We ran HISS on HfMoO$_{4}$(110) (space group #141) (3.5 Å film) and found that its maximum local spin moment is 1.288 Bohr magnetons.
In the lab, TaSe2 (2H, P63/mmc) shows a band gap of 0 eV (a metal, no gap). When tantalum(IV) selenide (space group #64) is calculated with HSEsol+SOC, the calculated electronic band gap is 0.00 eV.
When BaIrRhSi$_{2}$ (space group #119) is calculated with r2SCAN meta-GGA, the N(E) within ~0.2 eV of E$_{F}$ is 0.228 states/eV per atom.
When a (110) film of TiAuZn2 (about 9 Å thick, with Cd for the outermost Zn) is calculated with vdW-DF2, the work function φ is 4.75 eV.